Simulation summary

rev-vdW-DF2 gives BrIPb in No. 156 (biaxially strained by -0.8% in the (0001) plane) a lowest zone-center optical phonon frequency (negative if imaginary) of 63.32 1/cm.
PBE+D3(BJ) gives CdI2-type HfS2 (-1.5% (0001) biaxial strain, out-of-plane dimension fixed) a lowest zone-center optical phonon frequency (negative if imaginary) of 154.3 1/cm, a relative permittivity εr (electronic contribution, averaged over directions) of 9.666 and a directionally averaged long-wavelength refractive index of 3.109. In experiments on unstrained HfS2 (CdI2 type, P-3m1), the electronic permittivity is 5.3 (in the basal plane, 298 K, infrared reflectance). In experiments on unstrained HfS2 (P-3m1), the refractive index is 2.49.
MACE-MPA-0+D3(BJ) (machine-learned potential) gives BeCd2HgTe4 in No. 25 a lowest zone-center optical phonon frequency (negative if imaginary) of 19.02 1/cm.
GGA-PBEsol gives a nanosheet of Te2W (biaxially strained in plane by +0.8%) a lowest zone-center optical phonon frequency (negative if imaginary) of 121.4 1/cm.
MACE-MPA-0 (machine-learned potential) predicts that AlSc2InN4 in I4/mmm has a lowest zone-center optical phonon frequency (negative if imaginary) of -167.1 1/cm.
GGA-PBEsol predicts that HfO6Pb2Ti in No. 38 has a lowest zone-center optical phonon frequency (negative if imaginary) of -70.72 1/cm, a relative permittivity εr (electronic contribution, averaged over directions) of 6.700 and a directionally averaged long-wavelength refractive index of 2.588.
SevenNet-l3i5 (machine-learned potential) predicts that BrClH2Sr2 in No. 99 (sheared by +6.75% between the [110] and [001] axes) has a lowest zone-center optical phonon frequency (negative if imaginary) of 73.98 1/cm.
GGA-PBE gives PtSiTi in No. 62 (biaxially strained by +0.8% in the (001) plane) a lowest zone-center optical phonon frequency (negative if imaginary) of 71.30 1/cm.
PET-OMat-S+D3(BJ) (machine-learned potential) predicts that GaSb3Se2Te4 in No. 6 has a lowest zone-center optical phonon frequency (negative if imaginary) of 40.99 1/cm.
SevenNet-0 (machine-learned potential) gives TiVCr2C2 in P4mm a lowest zone-center optical phonon frequency (negative if imaginary) of 101.6 1/cm.
bond-order (force field) predicts that wurtzite GaAs in P63mc (at 2 GPa) has a lowest zone-center optical phonon frequency (negative if imaginary) of 93.04 1/cm.
rev-vdW-DF2 predicts that MoSe2Te2W in No. 187 has a lowest zone-center optical phonon frequency (negative if imaginary) of 23.99 1/cm.